DFT (LDA) run on Ag₂HSeI (P2₁/m) (remark: doubtful: the gap is so narrow that the bands may be inverted) finished: electron effective mass = 0.15 electron masses
DFT-r2SCAN run on ordered Hg₀.₂₅Mg₀.₅Zn₀.₂₅Se₀.₂₅Te₀.₇₅ (Amm2) finished: electron effective mass = 0.17 electron masses
DFT-HSE06 run on CaMgGe (P4/nmm) finished: electron effective mass = 0.40 electron masses
AM05 run on CuAlSiSe₄ (I4̄) finished: electron effective mass = 0.21 electron masses
rMS-RPBEl run on CdIn₂HfO₆ (R3) finished: electron effective mass = 0.26 electron masses
HLE17 run on Ca₃SeC₃ (P6̄m2) (remark: doubtful) finished: electron effective mass = 1.62 electron masses
DFT-r2SCAN run on RbCs4AuP2 (R-3m) finished: electron effective mass = 0.51 electron masses
HLE17 run on H₂AsPZrO₆ (P3m1) (remark: doubtful) finished: electron effective mass = 1.37 electron masses
TASK run on KSrAs (F-43m) (remark: doubtful) finished: electron effective mass = 0.83 electron masses
OFR2 run on Zr₃S₂Se₄ (P3m1) finished: electron effective mass = 0.56 electron masses
DFT-HSE06 run on AuCuIn2S4 (I-4) finished: electron effective mass = 0.11 electron masses
r²SCAN+rVV10+SOC run on TlInF₂ (Imma) finished: electron effective mass = 0.36 electron masses
GLLB-SC run on Mg2NBr (R3m) finished: electron effective mass = 0.25 electron masses
DFT-PBEsol run on ordered K₀.₅Na₀.₅SrBr₃ (R3) finished: electron effective mass = 0.35 electron masses
vdW-DF-cx run on Cd2GeS4 (I-42m) finished: electron effective mass = 0.22 electron masses
DFT-r2SCAN run on ordered Cd₀.₅Zn₀.₅Se₀.₂₅Te₀.₇₅ (R3m) finished: electron effective mass = 0.11 electron masses
DFT-PBEsol run on Fr₂SnCl₄ (I4/mmm) finished: electron effective mass = 0.24 electron masses
DFT (LDA) run on NaSrTeI (R3m) finished: electron effective mass = 0.23 electron masses
DFT-r2SCAN run on Ba2SrZnS4 (P2/m) finished: electron effective mass = 0.26 electron masses
r²SCAN+D3(BJ)-ATM run on Mg₃In₂O₆ (R3m) finished: electron effective mass = 0.36 electron masses
DFT-r2SCAN run on Li₂BeSiTe₄ (I4̄) finished: electron effective mass = 0.62 electron masses
DFT-PBEsol run on MgCuGaSe3 (Cm) (remark: doubtful: the gap is so narrow that the bands may be inverted) finished: electron effective mass = 0.07 electron masses
DFT (LDA) run on SrCaS2 (R-3m) finished: electron effective mass = 0.38 electron masses
DFT-r2SCAN run on Na₂HgSnSe₂S₂ (C2) finished: electron effective mass = 0.27 electron masses